Calculated properties

AM05 predicts that Ni3Pt3Fe2 [P-4m2] has a net magnetic moment of 1.18 μB per atom.
GGA-PBEsol gives IrSrBa2O6 [Fm-3m] a net magnetic moment of 0.26 μB per atom.
GGA-PBE gives Pt3FeCo4 [I4/mmm] ((001) biaxial strain, ε = +3%) a net magnetic moment of 1.42 μB per atom.
PBE+U gives Ni2MgO3 [Immm] a net magnetic moment of 0.00 μB per atom.